Calculated properties

| Crystal | Symmetry | Method | Remark | Barrier to splitting gaseous O2 in RPBE [eV] |
|---|---|---|---|---|
| K₂MgAu₉(110) | #47 | RPBE | on the KAu side of (110) | 0.00 |